Calculated properties

Compound; Case; Functional; Remark; Result
ring-C5 adsorbed on Ru(10-15); ring-C5: a ring of bare carbon atoms; rev-vdW-DF2; -; "net charge of the adsorbed species by Bader analysis -1.38 e; work function change upon adsorption at one adsorbate per 1.35 nm² 0.24 eV; maximum harmonic vibrational wavenumber of the adsorbate 965 cm-1"
amorphous 3:2:1 indium-gallium-zinc oxide; "In atom (bonded to 5 O; 3.11 Å from the defect) at interstitial H (charge -1; as a hydroxyl; nearest metals Ga at 2.4 Å, In at 2.8 Å, In at 2.9 Å, In at 3.1 Å and Ga at 3.1 Å)"; r²SCAN; "not checked against measurements; a learned potential made the glass; metals trap two of the electrons, and in HSE06 such forms are almost never as stable as charge +1; includes a lasting rearrangement of the glass; without the cell's charged background, about 0.2 eV higher per unit of positive charge; with the core hole its sign may differ"; "ΔE_B(In 1s, initial state) with respect to the pristine-film In average -0.20 eV; initial-state In 1s core-level shift (CLS) from the same atom's binding energy in the pristine structure -0.28 eV"
Cu_i in amorphous InGaZnO4; charge state q = +2, arithmetic mean over cells; r²SCAN; "not checked against measurements; a learned potential made the glass; a saddle is unconfirmed"; effective migration barrier over 10 Å, measured from the lowest site 2.19 eV
monoclinic HfO2, space group P21/c, doped with iron (12.5% of cation sites) and containing 3.12% compensating oxygen vacancies; 0 GPa, Hf28Fe4O62 quasirandom supercell, single configuration; HSE06 on r2SCAN+rVV10 geometries; not checked against measurements; theoretical band gap E_g (counting any defect levels) 3.70 eV
lone Co atom on a substrate-free pristine 1T-PtSe2 single layer; -; r2SCAN+rVV10; this method missed its lab check; "binding energy at the most stable site, relative to the free atom (positive = bound) 2.53 eV; energy of the transition state for crossing the sheet, with the free atom as zero -1.51 eV; most favorable site energy measured from bulk cobalt 2.36 eV; energy of the penetration transition state referenced to bulk Co 3.38 eV"
amorphous 2:1:2 indium-gallium-zinc oxide; "O atom (bonded to 3 In and 1 Zn; 2.90 Å from the defect) at an O vacancy (charge +2; the missing O was bonded to 3 In and 1 Zn; nearest metals In at 2.1 Å, Zn at 2.1 Å, In at 2.3 Å, In at 2.7 Å and In at 3.3 Å)"; r²SCAN; "such values missed their lab check; a learned potential made the glass"; "C_Q(¹⁷O) -3.93 MHz; electric-field-gradient (EFG) asymmetry η 0.82"
a shorted capacitor of tetragonal (P4mm) PbTiO3 (001) between Rh-ended RhAl(001) electrodes; 16 cation planes thick, ending in TiO2 below and PbO above, CsCl-type RhAl strained to fit the film, abrupt single-domain model, polarized toward the top interface, planes counted from the interface that the polarization points away from; r2SCAN+rVV10; "not checked against measurements; the electrode is strained by up to 7.8%"; "mean cation Bader charge q_Bader in cation plane 13 2.29 e; mean cation Bader charge q_Bader in cation plane 14 1.43 e; mean cation Bader charge q_Bader in cation plane 15 2.29 e; mean cation Bader charge q_Bader in cation plane 16 1.06 e"
the gas-phase reaction Cr(guan)3 → Cr(guan)2 + guan; guan: N,N'-diisopropyl-2-dimethylamidoguanidinato; a collision-limit estimate on r2SCAN-D4//PBE0-D3(BJ); not checked against measurements; "log10 of the upper limit to the high-pressure-limit rate constant (s⁻¹) at 200 °C -5.7; log10 of the upper limit to the high-pressure-limit rate constant (s⁻¹) at 300 °C -0.8; log10 of the upper limit to the high-pressure-limit rate constant (s⁻¹) at 400 °C 2.6"
gaseous AlH(OH2)⁻; doublet, in loosely held pieces, anion of: aquahydridoaluminium; ωB97X-D3(BJ); -; "E_ZPE 0.751 eV; lowest harmonic vibrational frequency 96 cm-1; maximum harmonic wavenumber ν̃_max 3814 cm-1"
SiOCH model surface of methylated a-SiO2 (2.8 Si-CH3/nm², 1.4 OH/nm²); "reaction O-H* + MoO2Cl2 → O-MoO2Cl* + HCl at a full inhibitor layer of acetic acid (bound by AcOH + OH* → C2H3O2* + H2O; 0.7 per nm²), lateral cell area: 1.45 nm²"; r2SCAN+rVV10; "one patch of a glass that a learned potential made; the slab may have a lower form"; "reacting H-Cl distance at the transition state 1.46 Å; reacting Mo-O distance at the transition state 2.01 Å; reacting O-H distance at the transition state 1.32 Å; reacting Mo-Cl distance at the transition state 2.79 Å"
GaN; Ni_Ga defect, charge 0, spin 3/2, about C3v symmetry, nucleus: Ga with 4 N at 1.94 to 1.96 Å, 3.17 Å from the atom with the most spin, mean of 3 alike, the lower in isotropic coupling's size of 2 such; DD-PBE0 on HSE06 geometries; the isotropic part lacks core polarization; "⁶⁹Ga isotropic hyperfine coupling -2.44 MHz; Ga-69 dipolar hyperfine constant A_dip (A∥ = A_iso + 2A_dip) 0.92 MHz"
Σ3 (111)[1-10] symmetric tilt grain boundary in bcc Mo; pulled along its normal at 0 K with the lateral lattice held, 30-site bicrystal 4.5 Å across at its narrowest with boundaries 14 Å apart; GGA-PBEsol; not checked against measurements; change in the ideal tensile strength from the perfect crystal's (that being pulled the same way in its smallest cell) -13.9 %
co-substituted B/Sc pair on two Al sites at the 180° ferroelectric domain wall parallel to (10-10) in wurtzite AlN; zigzag 180° wall of IDB* type, supercell charge 0, defect coordinates (0.333, 0.667, 0), (-0.667, -0.333, 0) in the cell of the non-polar parent, A = 93 Å² per defect; r2SCAN+rVV10; -; "shortest bond length of Sc in the energetically favoured domain 2.02 Å; Bader charge on Sc in the energetically favoured domain 1.88 e"
transfer of one H atom from adsorbed cyclo[C(CHC)CCHCHCH] to the surface, giving cyclo[C(CHC)CCCHCH]*, on the aluminum-terminated (100) facet of RuAl; -; RPBE//rev-vdW-DF2; -; intrinsic activation energy of the surface step, from the adsorbed reactant 1.63 eV
La/W co-doped tetragonal Hf0.5Zr0.5O2 (P42/nmc) with 12.5% La and 6.25% W on the cation sites; 0 GPa, Hf13Zr13La4W2O64 quasirandom supercell, single configuration; r2SCAN+rVV10; the tetragonal cell is distorted, and is tetragonal only on average; "mean Born effective charge on La atoms 4.28 e; mean Born effective charge on Hf atoms 5.32 e; mean Born effective charge on Zr atoms 5.36 e; mean Born effective charge on W atoms 7.04 e; mean Born effective charge on O atoms -2.66 e"
Si0.5Ge0.5(100)-(2×1), with one H on each dimer atom; reaction Si-H* + ZrCl4 → Si-ZrCl3* + HCl (ligand exchange on a hydrogen-ended surface), 1.22 nm² cell; HSE06-D3(BJ)//r2SCAN+rVV10; "not checked against measurements; one random arrangement of the alloy"; "precursor-state adsorption energy before reaction (negative = bound) -0.75 eV; reaction energy from separated reactants to separated products 1.02 eV; reaction energy from separated reactants to adsorbed products, before desorption 0.62 eV; energy cost of desorbing the gaseous product from the surface 0.40 eV"